Calculated properties

compound; case; method; remark; specific resistance, ↑ spin channel only [fΩ m²]; RA_↓ [fΩ m²]
Co at the (11-23)[1-100] symmetric tilt grain boundary in hcp Ru; replacing Ru, 1.21 solute atoms per nm²; LDA + Landauer transport; "the same calculation in r2SCAN missed its lab check on pure metals' clean boundaries; what a magnetic solute adds depends strongly on the functional; the functionals differ on the solute's moment; may not be converged; its magnetic state is unsure"; 1.25; 1.25